Simulation summary

formula; symmetry; method; magnetic moment [μB/atom]
Rb2EuCl5; Pnma; r2SCAN+rVV10; 0.75
Ta6Fe5Ni; Immm; r²SCAN; 0.38
ScCoIrIn; F-43m; r²SCAN; 0.00
Tl4Sc3PaTe8; R-3m; r2SCAN+rVV10; 0.00
La6C2O2N; C2/m; r²SCAN; 0.10
CrTa2Se6; C2/m; r2SCAN+rVV10; 0.28
NiAlCrO4; P4122; r2SCAN+U; 0.00
MgRhPd6; P4/mmm; r²SCAN; 0.33
Gd(SO4)F; Pnma; r²SCAN; 0.00
Tl2Ce2MnS6; C2/m; r2SCAN+rVV10; 0.45
KCaMoCl6; P-31c; r2SCAN+U+rVV10; 0.33
V2BrCl3; C2/m; r2SCAN+U+rVV10; 0.00
EuGe(BO3)2; R-3; r²SCAN; 0.00
ordered Ni3Sn0.75Si0.25; P4/mmm; r²SCAN; 0.04
LaYCr2O8; I-4m2; r2SCAN+U; 0.17
KZnBe2F8; R-3; r²SCAN; 0.08
NbCoNi4; F-43m; r²SCAN; 0.35
TiTaSn; I4/mmm; r²SCAN; 0.00
PuH2CP2O6; C2/m; r2SCAN+U; 0.33
RbV2(PO4)3; C2; r2SCAN+U; 0.11
Ti2CrCoIr2Ga2; P-4m2; r²SCAN; 0.12
Ni5Sn; Cmmm; r²SCAN; 0.34
Co2RuGa3; P4/mmm; r²SCAN; 0.00
HfFe8Al3; P3m1; r²SCAN; 0.00